Within r2SCAN+rVV10 shifted to the HSE06 gap, K2Sc2PaS6 [C2/m] is found to have a long-wavelength refractive index of 2.25, a high-frequency dielectric constant ε∞ of 5.04, a real part of the complex refractive index at 589 nm of 2.09, a birefringence in the long-wavelength limit of 0.273, a birefringence at 589 nm of 0.016 and an E_onset (direct absorption, α = 1/μm) of 1.65 eV.
Within r2SCAN meta-GGA, Ti₂MoSi₆ [C222, orthorhombic] is found to have a color coordinate L* of 75, a colour parameter a* of -4, a b* of 0.00 and a chroma C* of 4.
Within r2SCAN meta-GGA, YSc₂Fe [P4/mmm, tetragonal] is found to have a Vzz(Fe) of 2.67 ×10²¹ V/m² and a Fe-site field-gradient asymmetry parameter of 0.00.
Zr₆MoPd [I4/mmm, tetragonal] was studied in r2SCAN meta-GGA, where its ε2 at 0.5 eV excluding the intraband (Drude) term equals 125, its ε2 at 0.75 eV excluding the intraband (Drude) term equals 62, its ε2 at 1 eV excluding the intraband (Drude) term equals 44, its ε2 at 1.25 eV excluding the intraband (Drude) term equals 30, its ε2 at 1.5 eV excluding the intraband (Drude) term equals 31 and its ε2 at 2 eV excluding the intraband (Drude) term equals 26.
Within r2SCAN+rVV10, CsLiNpBr6 [P-31c] is found to have a me* (∥ ab) of 27 m0.
C₁₀H₈N₆Se₂Zn [Cmce, orthorhombic] was studied in r2SCAN+rVV10, where its mean Bader charge on zinc atoms equals 1.35 e, its mean Bader charge on carbon atoms equals 0.59 e, its mean Bader charge on nitrogen atoms equals -1.37 e, its mean Bader charge on hydrogen atoms equals 0.12 e and its mean Bader charge on selenium atoms equals 0.02 e.
Within r2SCAN+rVV10, LaSnTe₃ [C2/m, monoclinic] is found to have a mean Bader charge on lanthanum atoms of 1.71 e, a mean Bader charge on tin atoms of 0.68 e and a mean Bader charge on tellurium atoms of -0.80 e.
Ti4Sn2N [I4/mmm] was studied in r2SCAN meta-GGA, where its occupation n_3d per Ti atom equals 2.9, its centroid of the occupied Ti 3d PDOS (EF = 0) equals -2.09 eV, its occupation n_5s per Sn atom equals 1.4, its centroid of the occupied Sn 5s PDOS (EF = 0) equals -8.17 eV, its occupation n_5p per Sn atom equals 3.1 and its centroid of the occupied Sn 5p PDOS (EF = 0) equals -2.91 eV.